r2SCAN+D3(BJ)-ATM predicts that Li2YScSe2S2 [P2/m] has a heat of formation of -2.03 eV per atom.
HSE06 gives MnCo3 [Pm-3m] (remark: doubtful: it includes the strain energy of another functional's geometry) a heat of formation of -0.19 eV per atom.
r2SCAN+rVV10 gives SnInAsSe [P3m1] a heat of formation of -0.35 eV per atom.
r2SCAN+D3(BJ) predicts that RbNaZnO2 [I4mm] has a heat of formation of -1.34 eV per atom.
HSE06 predicts that Ta2NbCN2 [Pm] has a heat of formation of -0.99 eV per atom.
optB86b-vdW predicts that TaAu5 [C2/m] (remark: doubtful: it includes the strain energy of another functional's geometry) has a heat of formation of 0.00 eV per atom.
rVV10 gives BaBi2Se4 [R-3m] a heat of formation of -0.83 eV per atom.
rSCAN gives Pt10InGa [C2/m] (remark: doubtful: it includes the strain energy of another functional's geometry) a heat of formation of -0.28 eV per atom.
HSE06 predicts that TaAlPt4 [F-43m] has a heat of formation of -0.32 eV per atom.
PET-OMAD-S (machine-learned potential) gives Ca2SnSe3 [P-3m1] a heat of formation of -1.48 eV per atom.
HSE06 gives gamma-CuBr [F-43m] a heat of formation of -0.55 eV per atom. Experiment gives it a formation enthalpy of -104.3 kJ/mol (298 K).
r2SCAN+D4 predicts that Cs2SI4 [I4/mmm] has a heat of formation of -1.13 eV per atom.
RPA@r2SCAN predicts that ordered Hf0.5Ti1.5Al [P-3m1] (remark: doubtful: it includes the strain energy of another functional's geometry) has a heat of formation of -0.31 eV per atom.
OFR2 predicts that RuRh3Al4 [P4/mmm] has a heat of formation of -1.00 eV per atom.
LDA predicts that IrRh2Pt [I-4m2] (remark: doubtful: it includes the strain energy of another functional's geometry) has a heat of formation of 0.02 eV per atom.
PBEsol predicts that BaZrAs2O8 [C2/m] has a heat of formation of -2.24 eV per atom.
PET-OMat-S (machine-learned potential) predicts that BaPd2Al [Pmmn] has a heat of formation of -0.72 eV per atom.
LDA gives AgAu2TeSe3Br [Cm] a heat of formation of 0.05 eV per atom.
PET-OMat-S (machine-learned potential) predicts that Zr2TiCo6Sn3 [Immm] has a heat of formation of -0.38 eV per atom.
optB88-vdW predicts that ScCu4Sn [F-43m] has a heat of formation of -0.20 eV per atom.
PET-OMat-S (machine-learned potential) predicts that Al2SnTe [I-42d] has a heat of formation of -0.10 eV per atom.
PBEsol gives Sc2Pd2LiAu [Amm2] a heat of formation of -0.71 eV per atom.
HSE06 predicts that CsVSe3 [C2221] has a heat of formation of -0.95 eV per atom.
PET-OMAD-S (machine-learned potential) gives PdSi2 [Fm-3m] a heat of formation of -0.29 eV per atom.
PBEsol predicts that MgLa2Al7 [P-4m2] has a heat of formation of -0.32 eV per atom.
LDA gives MgAgCu2 [P4/mmm] a heat of formation of -0.04 eV per atom.
LAK gives YNiGe2 [Amm2] (remark: doubtful: it includes the strain energy of another functional's geometry) a heat of formation of -0.30 eV per atom.
HSE06 predicts that SrCu2Si [P63/mmc] has a heat of formation of -0.29 eV per atom.
SG4 predicts that Na2TlPS4 [I-42m] has a heat of formation of -0.66 eV per atom.
PBEsol gives A15 Nb3Au a heat of formation of -0.14 eV per atom.
PBEsol gives LaC8 [P6/mmm] a heat of formation of -0.11 eV per atom.
r2SCAN+D3(BJ) gives KLu2TaO6 [C2/m] (remark: doubtful: it includes the strain energy of another functional's geometry) a heat of formation of -3.37 eV per atom.